Cu2BaP2 [P4/nmm], (100) surface, film 4.2 angstroms in thickness
functional: DFT (PBEsol)
surface formation energy: 0.74 J m-2

FeCo2Si [Fm-3m], indium substituting for iron, 1/8 substitution
functional: BEEF-vdW
remark: doubtful: it includes the strain energy of another functional's geometry
substitution energy E_sub: 1.86 eV

WV [Fd-3m], neutral antisite vanadium on the tungsten sublattice, periodic cell with 32 atoms
functional: hybrid DFT (HSE06)
density of states N(E) averaged over approximately E_F ± 0.4 eV: 0.849 states/eV per atom

Mo2ZrB4 [Immm], (100) surface, film 7.8 angstroms in thickness
functional: r2SCAN+D3(BJ)-ATM
surface formation energy: 3.39 J m-2

SnCu2Br6 [R-3], freestanding sheet, 3-layer slab
functional: PET-OMAD-S+D3(BJ) (machine-learned potential)
energy of cleavage: 0.41 J m-2

Pd3Te2, film, in (010) orientation,, thickness of about 11 Å, with substitution of the outermost Te by Se
functional: DFT (PBEsol)
average nearest-neighbor distance: 2.537 Å
vertical distance between the top and bottom atoms: 8.313 Å
distance from a substituted site to the nearest host atom in the film: 2.410 Å

HgCd6S5Se2 [R3m], neutral sulfur vacancy defect (site 3 of 5), 42-atom supercell, elemental reference states
functional: DFT (r2SCAN)
formation energy E_f: 3.13 eV

ZnAgAu2 [R-3m], (11-20) surface, film 8.6 angstroms in thickness
functional: vdW-DF3-opt2
remark: doubtful: it includes the strain energy of another functional's geometry
surface formation energy: 1.14 J m-2

D019 Ir3W, arsenic substituting for tungsten, 1/6 substitution
functional: DFT (r2SCAN)
a: 5.514 Å
unit-cell parameter c: 4.425 Å
average distance from the dopant site to its 12 nearest neighbors: 2.773 Å
relative change in mean atomic volume: 0.255 %

Pt2Ag [P3], neutral Ag vacancy (next to 5 Ag and 7 Pt), 36-atom cell
functional: DFT (r2SCAN)
average nearest-neighbor outward relaxation at the defect site: -0.053 Å
displacement d_max of the most displaced host atom: 0.087 Å

diplatinum silicide [P31m], tungsten substituting for platinum (4-fold site), 1/18 substitution
functional: DFT (r2SCAN)
remark: doubtful: it includes the strain energy of another functional's geometry
substitution energy E_sub: 2.64 eV

Rh5Mn [P4/mmm], neutral rhodium vacancy defect (site 2 of 3), periodic cell with 48 atoms
functional: DFT (r2SCAN)
average nearest-neighbor outward relaxation at the defect site: -0.033 Å
displacement d_max of the most displaced host atom: 0.056 Å

Sn5Ge7 [P3], indium substituting for germanium (next to 4 Sn), 1/21 substitution
functional: DFT (LDA)
density of states N(E) averaged over approximately E_F ± 0.4 eV: 0.158 states/eV per atom

Co2TiSc [Fm-3m]
functional: DFT (PBEsol)
formation enthalpy: -0.37 eV atom⁻¹

In4Cu3Ni5 [P3m1], gold substituting for copper (next to 5 In and 9 Ni), 1/9 substitution
functional: r2SCAN+rVV10
density of states N(E) averaged over approximately E_F ± 0.4 eV: 0.534 states/eV per atom

FeCr4Nb5 [P4/mmm]
functional: DFT (PBEsol)
c13: 139.4 GPa
c33: 386.2 GPa
c44: 43.35 GPa
maximum atom-resolved spin moment: 0.695 μB
Poisson's ratio (Hill): 0.361
speed of sound (longitudinal, polycrystalline): 6.071 km s⁻¹